r2SCAN+D3(BJ) predicts that C8H7SbS2 (space group P21) has a hole conductivity effective mass (directional harmonic mean) of 2.298 m₀. rSCAN gives MgCu₂SnS₄ (space group P4̄2m, No. 111) a hole conductivity effective mass (directional harmonic mean) of 0.467 m₀. rSCAN predicts that Li2MgSnSe4 (space group I-4) has a hole conductivity effective mass (directional harmonic mean) of 0.601 m₀. PBEsol+D3 predicts that AuS₂Cl (space group C222₁, No. 20) (+1% axial strain along [100] at fixed cross-section) has a hole conductivity effective mass (directional harmonic mean) of 1.570 m₀. LDA gives C12H28NiP2Se4 (space group P21/c) (at 1.5 GPa) (remark: doubtful) a hole conductivity effective mass (directional harmonic mean) of 8.218 m₀. PBEsol predicts that HgGe2O5 (space group P-1) (remark: doubtful) has a hole conductivity effective mass (directional harmonic mean) of 2.907 m₀. rev-vdW-DF2 gives CdB₂O₄ (space group I4/m, No. 87) (-3.6% axial strain along [001] at fixed cross-section) a hole conductivity effective mass (directional harmonic mean) of 1.573 m₀. r2SCAN gives BaCdMnO4 (space group Fmm2) (remark: doubtful) a hole conductivity effective mass (directional harmonic mean) of 1.343 m₀. r2SCAN+D3(BJ) gives C₁₀H₂₂MgN₄O₁₆P₄ (space group P1̄, No. 2) (P = 4 GPa) a hole conductivity effective mass (directional harmonic mean) of 3.378 m₀. PBEsol predicts that NaLi2Rh3Se6 (space group R-3) (on the lattice of NaLi2Rh3S6) has a hole conductivity effective mass (directional harmonic mean) of 1.234 m₀. rVV10 predicts that C4H2N10O7 (space group Pc) (at 1.5 GPa) has a hole conductivity effective mass (directional harmonic mean) of 2.874 m₀. r2SCAN gives AgBC4PN3 (space group R3m) (-2.4% uniaxial strain along [11-20]) (remark: doubtful) a hole conductivity effective mass (directional harmonic mean) of 2.179 m₀. LDA predicts that C₁₂H₁₀Cl₂CdN₂O₄ (space group P1̄, No. 2) (remark: doubtful) has a hole conductivity effective mass (directional harmonic mean) of 1.749 m₀. PBEsol predicts that C₁₆H₃₀Si₂ (space group P1̄, No. 2) has a hole conductivity effective mass (directional harmonic mean) of 3.131 m₀. mTASK gives PbAg2GeO4 (space group I222) (at 8 GPa) a hole conductivity effective mass (directional harmonic mean) of 0.871 m₀. SG4 gives Ba₃Ti₂O₇ (space group Imm2, No. 44) (biaxially strained by -3% in the (010) plane, cell otherwise fixed) (remark: doubtful) a hole conductivity effective mass (directional harmonic mean) of 0.726 m₀. r2SCAN gives Nb₂O₅ (space group Pmma, No. 51) (+1% (001) biaxial strain) a hole conductivity effective mass (directional harmonic mean) of 1.776 m₀, an E_strained − E_unstrained of 3.132 meV atom⁻¹ and a half-trace of the in-plane stress tensor (compression negative) of 4.315 GPa. rVV10 predicts that C14H14I2N2OZn (space group P-1) (remark: doubtful) has a hole conductivity effective mass (directional harmonic mean) of 1.932 m₀. HSE12s gives La₂SiO₅ (space group C2/c, No. 15) (biaxially strained by +3% in the (001) plane, cell otherwise fixed) (remark: doubtful) a hole conductivity effective mass (directional harmonic mean) of 2.094 m₀. SCAN predicts that B8N2AsP3Sb2 (space group C2) (remark: doubtful) has a hole conductivity effective mass (directional harmonic mean) of 0.461 m₀. optB88-vdW gives SnPt₃S₈ (space group C2/m, No. 12) a hole conductivity effective mass (directional harmonic mean) of 0.637 m₀. r2SCAN predicts that SrTiO₃ (space group I4/m, No. 87) has a hole conductivity effective mass (directional harmonic mean) of 2.296 m₀. LDA gives XeC₂O₄F₂ (space group C2/m, No. 12) (P = 1.5 GPa) (remark: doubtful) a hole conductivity effective mass (directional harmonic mean) of 3.103 m₀. r2SCAN gives Al7As3Sb4 (space group R3) a hole conductivity effective mass (directional harmonic mean) of 0.236 m₀. TASK predicts that CsBrCl₂ (space group P6₃/mmc, No. 194) (biaxially strained by +3% in the (0001) plane, cell otherwise fixed) (remark: doubtful) has a hole conductivity effective mass (directional harmonic mean) of 3.293 m₀. r2SCAN predicts that Be₄CdTe₅ (space group P3m1, No. 156) has a hole conductivity effective mass (directional harmonic mean) of 0.453 m₀. WC gives BaTiO₃ (space group Amm2, No. 38) a hole conductivity effective mass (directional harmonic mean) of 1.164 m₀. PBEsol+D3(BJ) predicts that Ba2ZnO3 (space group Immm) (+1% uniaxial strain along [100]) has a hole conductivity effective mass (directional harmonic mean) of 1.427 m₀, an E_strained − E_unstrained of 0.522 meV atom⁻¹ and a uniaxial normal stress (compression negative) of 1.000 GPa. rSCAN gives GeZrO₃ (space group R3m, No. 160) a hole conductivity effective mass (directional harmonic mean) of 1.533 m₀. r2SCAN gives ordered Ga₀.₂Al₀.₈As (space group I4̄m2, No. 119) (ε_[110] = +2%, uniaxial) a hole conductivity effective mass (directional harmonic mean) of 0.244 m₀, an E_strained − E_unstrained of 2.369 meV atom⁻¹ and a uniaxial normal stress (compression negative) of 1.714 GPa. PBEsol predicts that KAgO₂ (space group Pmmm, No. 47) (-3% (001) biaxial strain) (remark: doubtful) has a hole conductivity effective mass (directional harmonic mean) of 1.614 m₀. OFR2 gives ordered ZnSn₀.₅Si₀.₅O₃ (space group R3, No. 146) a hole conductivity effective mass (directional harmonic mean) of 2.366 m₀.